At the r2SCAN+rVV10//rev-vdW-DF2 level, the dissociation of adsorbed Ir(CH$_2$CHCH$_2$)$_2$ into adsorbed Ir(CH$_2$CHCH$_2$)(CH$_2$CHCH) and H on Ir(100) (remark: the same calculation in rev-vdW-DF2 missed its lab check) shows an activation energy from the adsorbed reactant of 0.31 eV.

According to r2SCAN+rVV10//rev-vdW-DF2, the reaction Ni(Me-amd)2* → Ni(Me-amd)* + Me-amd* on Al-terminated NiAl(100) (Me-amd: N,N'-dimethylacetamidinate) (remark: the same calculation in rev-vdW-DF2 missed its lab check) has an activation energy from the adsorbed reactant of 0.27 eV and a saddle-point energy with respect to the gaseous reactant of -6.40 eV.

At the optB88-vdW//rev-vdW-DF2 level, the reaction Pt(CH3)3(Cp)* → Pt(cyclo[CCHCHCHCH])(CH3)3* + H* on Si-terminated PtSi(011) (axes b < a < c) precovered with 3.8 N(CH3)2 per nm² (1.58 nm² cell) (remark: the same calculation in rev-vdW-DF2 missed its lab check on clean surfaces' barriers) shows an activation energy from the adsorbed reactant of 1.04 eV and a saddle-point energy with respect to the gaseous reactant of 0.33 eV.

At the RPBE//rev-vdW-DF2 level, Si$_2$H$_6$(ad) → 2 SiH$_3$(ad) on Si-terminated NbSi$_2$(10$\bar{1}$2), precovered with 6.5 Br per nm² (A = 1.53 nm²) (remark: the surface itself rearranges; an adsorbed state may be short-lived; the layer rearranges into a higher form than its reference, and a lower one may exist; only an estimate, as no saddle converged; the reactant is unbound in this method, so this means little) shows an activation energy from the adsorbed reactant of 2.45 eV.